Simulation summary

| formula | case | method | O Bader charge averaged over 2 atoms located 2.2 Å from the center of the defect [e] | Bader charge on a single Ga atom at 2.3 Å from the defect centre [e] | Bader charge on a single O atom at 2.4 Å from the defect centre [e] | Bader charge on a single Ga atom at 2.4 Å from the defect centre [e] | Bader charge on a single O atom at 2.5 Å from the defect centre [e] | Bader charge on a single Ga atom at 2.6 Å from the defect centre [e] |
|---|---|---|---|---|---|---|---|---|
| β-Ga2O3 | defect pair of N replacing O and Hf replacing Ga (N_{O}–Hf_{Ga}), charge 0, on the O site with 4 Ga at 1.87 to 2.07 Å and the Ga site with 6 O at 1.94 to 2.07 Å | r2SCAN meta-GGA | -1.33 | 1.95 | -1.31 | 1.93 | -1.33 | 1.84 |